DFT results

1. Cu4Mg2TiSnS2Te6 in Cm: GAM (remark: doubtful: it includes the strain energy of another functional's geometry) energy of mixing from Cu2MgSnSTe3 and Cu2MgTiSTe3 in the Cm structure 1.880 meV/atom